amorphous indium gallium zinc oxide with an atomic ratio of In:Ga:Zn = 1:4:1, Ga atom (bonded to 4 O; 3.45 Å from the defect) at interstitial H (charge -1; as a hydroxyl; nearest metals Ga at 2.4 Å, Ga at 2.5 Å, In at 2.5 Å, Ga at 3.3 Å and Ga at 3.5 Å) by r2SCAN (remark: not checked against measurements; a learned potential made the glass; the structure isn't a minimum in HSE06; metals trap two of the electrons, and in HSE06 such forms are almost never as stable as charge +1; includes a lasting rearrangement of the glass; without the cell's charged background, about 0.2 eV higher per unit of positive charge; with the core hole its sign may differ) → initial-state gallium 1s core-electron binding energy minus its mean value in the film without defects -0.05 eV, Ga 1s binding energy shift in the initial-state approximation, relative to the same atom without the defect -0.06 eV
Pca2_1 HfO$_{2}$(001) ferroelectric capacitor with NiSi$_{2}$(110) top and bottom electrodes in short circuit, 8 cation planes thick, fluorite-type NiSi2 strained to fit the film, abrupt single-domain model, polarization counted from cubic fluorite, polarized from bottom to top, with one O moved from the film's outermost layer into the electrode at the bottom interface, one per 79 Å², neutral cell, planes counted from the interface that the polarization points away from by r2SCAN+rVV10 (remark: not checked against measurements) → g(E$_{F}$) for cation layer 1 0.042 per eV per cation, g(E$_{F}$) for cation layer 2 0.0015 per eV per cation, g(E$_{F}$) for cation layer 3 0.00011 per eV per cation, g(E$_{F}$) for cation layer 4 7.6e-06 per eV per cation, g(E$_{F}$) for cation layer 5 2e-05 per eV per cation, g(E$_{F}$) for cation layer 6 0.00026 per eV per cation
gas-phase reaction between SiCl(CH$_{3}$)$_{3}$ and SiF$_{2}$ yielding the insertion product CH$_{3}$SiCl(CH$_{3}$)SiF$_{2}$CH$_{3}$ by CCSD(T)//ωB97X-D3(BJ) (remark: the same calculation in ωB97M-V missed its lab check on activation energies) → ΔH‡(298 K) relative to separated reactants on the singlet surface 151.5 kJ/mol
gas-phase abstraction Ti(CH3CH(CH3)O)4 + OH → Ti(CH3CH(CH2)O)(CH3CH(CH3)O)3 + H2O by ωB97X-D3(BJ) → Hirshfeld partial charge on the Ti atom of the first product 0.60 e, newly formed O–H bond distance in product 2 0.96 Å, Mayer bond order of the new O-H bond in the second product 1.00, Hirshfeld charge of the oxygen atom in the second product -0.33 e
amorphous oxide of In and Ga in the atomic ratio 1:1, In atom (bonded to 6 O; 3.90 Å from the defect) at an O vacancy holding one H (charge -1; as H on metal; the missing O was bonded to 3 In and 1 Ga; nearest metals Ga at 1.7 Å, In at 2.0 Å, In at 2.4 Å, In at 2.7 Å and In at 2.9 Å) by LAK on r2SCAN geometries (remark: such values missed their lab check, which had only other elements; a learned potential made the glass; the structure isn't a minimum in HSE06; it may ionize in a larger cell; metals trap two of the electrons, and in HSE06 such forms are almost never as stable as charge +1; the sign means little, as η is near 1) → C_Q(¹¹⁵In) -197 MHz
CH$_{3}$CH$_{2}$I* decomposition to C$_{2}$H$_{5}$* and I* on the (110) face of molybdenum carrying 2.3 acetylacetonate groups per square nanometer, 1.75 nm² cell, acac: acetylacetonate by optB88-vdW//rev-vdW-DF2 (remark: the same calculation in rev-vdW-DF2 missed its lab check on clean surfaces' barriers; the layer has a lower arrangement that the search missed; any barrier to entering the layer is left out) → transition-state energy relative to the gas-phase reactant -0.37 eV
amorphous oxide of Ga and Zn in the atomic ratio 1:2, Zn atom (neighbours O at 1.91, 1.97, 2.00 and 2.13 Å; nearest metal Zn at 2.86 Å; 3.69 Å from the defect) at an O vacancy (charge +2; the missing O was bonded to 1 Ga and 3 Zn; nearest metals Zn at 2.3 Å, Zn at 2.8 Å, Zn at 3.3 Å, Zn at 3.3 Å and Zn at 3.6 Å) by r2SCAN ΔSCF (remark: not checked against measurements; a learned potential made the glass; includes a lasting rearrangement of the glass; without the cell's charged background, about 0.2 eV higher per unit of positive charge) → ΔBE(Zn 2p) relative to the Zn mean in the defect-free film -0.48 eV
(2×1)-reconstructed Ge(100) with one H on every dimer atom after H→Br exchange of 1.6 per nm², removal of one surface atom as GeBr(g), 1.28 nm² surface cell by HSE06//r2SCAN+rVV10 (remark: not checked against measurements; an upper bound) → removal energy of the most easily removed site found, with surface species providing any ligands 4.91 eV